Computed values

* amorphous In-Ga-Zn-O (In:Ga:Zn = 1:1:4), O atom (bonded to 1 In and 3 Zn at 1.96 to 2.10 Å), defect-free, melt-quenched sample 3: r2SCAN meta-GGA (remark: such values missed their lab check; a learned potential made the glass) quadrupole coupling C_Q of ¹⁷O -3.29 MHz, field-gradient asymmetry η 0.56